{"formula": "orthorhombic Au3Se4Ta", "sg": "Imm2, No. 44", "xc": "PBEsol", "total-energy difference E − E(ordered P-43m) [meV/atom]": 147.2}
{"formula": "RhRu6", "sg": "R-3m", "xc": "PET-OMAD-S (machine-learned potential)", "atomic volume [Å³/atom]": 13}